Simulation summary

With DFT (PBEsol), we obtain for tetragonal ordered Cd0.5Zn0.5SiAs2 (I-4, tetragonal) a volume of 22.5 Å³/atom.